{"formula": "KTlO", "sg": "C2/m", "case": "-0.8% uniaxial strain along [100]", "xc": "HSE06", "longest distance from O to its first shell of neighbours [Å]": 2.761}
{"formula": "perovskite InBiO3", "sg": "Pna2_1", "case": "-0.8% uniaxial strain along [010]", "xc": "r²SCAN", "longest distance from O to its first shell of neighbours [Å]": 2.528, "mean transverse strain [%]": 0.261}
{"formula": "SrMgO4", "sg": "C2", "case": "+1.5% biaxial strain in the (100) plane", "xc": "HSE06", "longest distance from O to its first shell of neighbours [Å]": 1.477, "strain normal to the (100) plane [%]": -1.061}
{"formula": "triclinic C8H8N18O8", "sg": "P-1", "xc": "HSE06+D3", "longest distance from O to its first shell of neighbours [Å]": 1.226}
{"formula": "double perovskite WCa3O6", "case": "at 3 GPa", "xc": "HSE06", "longest distance from O to its first shell of neighbours [Å]": 1.926, "change in volume [%]": -2.186}
{"formula": "triclinic C6H6N2O2Te", "sg": "P-1", "case": "+2% biaxial strain in the (001) plane", "xc": "r2SCAN+D3(BJ)", "longest distance from O to its first shell of neighbours [Å]": 1.249}
{"formula": "monoclinic VNiO4", "sg": "P2/c", "case": "at 4.5 GPa", "xc": "r²SCAN", "longest distance from O to its first shell of neighbours [Å]": 2.001, "change in volume [%]": -2.049}
{"formula": "Ge2N2O", "sg": "Cmc21", "xc": "HSE06", "longest distance from O to its first shell of neighbours [Å]": 1.751}